First-principles data

Q: What does r²SCAN give for an interstitial Sr atom in porous organosilicate glass (SiCOH) with two methyls per three Si atoms (net charge 0, mean of per-cell minimum-energy sites) (remark: this method missed its lab check; the glass is a bond-switching model)?
A: The NN distance around Sr is 2.25 angstrom.